Calculated properties

amorphous Si3N4 with 4.3 NH2 and 4.3 NH per nm², reaction N-H* + MoO2Cl2 → N-MoO2Cl* + HCl at a full inhibitor layer of benzoic acid (bound by PhCOOH + NH2* → C7H5O2* + NH3; 4.3 per nm²), less one molecule per cell,, 1.16 nm² cell / optB88-vdW//r²SCAN+rVV10 (remark: not checked against measurements; its edge-sharing tetrahedra may be unusually reactive; one patch of a glass that a learned potential made; the slab has a lower form) / reaction energy from the separated reactants to the adsorbed products 0.18 eV / overall energy change of reaction from isolated reactants to isolated products 0.07 eV
porous OSG (SiCOH) network of composition Si27C18O45H54 with three Si atoms for every two methyl groups, reaction Si-O + NH3 → Si-NH2 + H-O of one molecule with one Si-O bond, attack on Si bonded to 3 O and 1 C, cleaving one typical 1.62 Å bond to O that bridges 2 Si at 141° / PBE0-D3(BJ) on r²SCAN+rVV10 geometries (remark: the same calculation in r2SCAN+rVV10 missed its lab check on reaction energies; the glass is a bond-switching model) / reaction energy ΔE referenced to the isolated molecule and the bare glass, negative if favorable 0.60 eV
the reaction PhMe* → cyclo[C(CH2)CHCHCHCHCH]* + H* on Mo(110) / optB88-vdW//rev-vdW-DF2 (remark: not checked against measurements) / reaction energy at infinite separation of the adsorbed species -0.66 eV
reaction Sc(C2H4)Cp2* → ScCp2* + C2H4* on Al/Sc-terminated Al3Sc(111) / rev-vdW-DF2 (remark: this method puts whole depositions too far uphill) / reaction energy at infinite separation of the adsorbed species -0.43 eV
Al(CH3CH(CH2)CH3)F_ads → Al(CH3CH(CH2)CH3)_ads + F_ads on RuAl(100) (Al termination) / optB88-vdW//rev-vdW-DF2 (remark: this method puts whole depositions too far uphill) / reaction energy at infinite separation of the adsorbed species 0.69 eV
Si(100)(2×1) with two Cl atoms per dimer (one on each Si), etch step (*Si)2(*SiCl)Si• + ClF3(g) → (*Si)2(*SiCl)SiF + ClF2(g) (the dangling bond taking F from ClF3), supercell cross-section 1.18 nm² / HSE06-D3(BJ)//r²SCAN+rVV10 (remark: not checked against measurements; a structure isn't fully relaxed; other bonds change too) / relative energy of the separated products (separated reactants = 0) -3.57 eV / desorption energy E_des of the volatile product 2.54 eV
SiCl2I* dissociation to SiClI* + Cl* over Si-terminated TiSi(210) (lattice constants b < c < a) / optB88-vdW//rev-vdW-DF2 (remark: not checked against measurements) / reaction energy at infinite separation of the adsorbed species -0.18 eV
elementary step Mo(NH)(PF3)3* → MoN(PF3)3* + H* on β-Mo2N(001) (Mo/N termination) / RPBE//rev-vdW-DF2 (remark: this method puts whole depositions too far uphill; the program warned about an electronic state) / reaction energy at infinite separation of the adsorbed species 0.44 eV
clean W(110) surface, reaction HfCl4 → HfCl3* + Cl* at a full inhibitor layer of methanesulfonic acid (bound by MeSO3H → CH3SO3* + ½ H2; 6.1 per nm²), less one molecule per cell,, simulation cell cross-section 1.48 nm² / optB88-vdW//r²SCAN+rVV10 (remark: not checked against measurements; the inhibitors move aside, over an unknown barrier) / reaction energy from the separated reactants to the adsorbed products -1.36 eV
α-cristobalite SiO2(101) surface with a single-silanol density of 4.9 nm⁻², reaction O-H* + NiCp2 → O-Ni(C5H5)* + CpH (first ligand exchange), periodic surface cell, 1.63 nm² / rev-vdW-DF2//r²SCAN+rVV10 (remark: not checked against measurements; its electronic state is in doubt) / pre-desorption reaction energy, from separated reactants to adsorbed products -0.13 eV / desorption energy E_des (gaseous product) 0.70 eV
H loss from SiH3* to give SiH2* and H* on Si-terminated C49-TiSi2(021) (a axis shortest, b axis longest) / optB88-vdW//rev-vdW-DF2 (remark: not checked against measurements) / reaction energy at infinite separation of the adsorbed species 0.05 eV
the reaction Rh(CH2CHCH2)2* + O* → Rh(CH2CHCH2)(CH2CHCH)* + OH* on Rh(111) / RPBE//rev-vdW-DF2 (remark: this method puts whole depositions too far uphill) / reaction energy at infinite separation of the adsorbed species -0.05 eV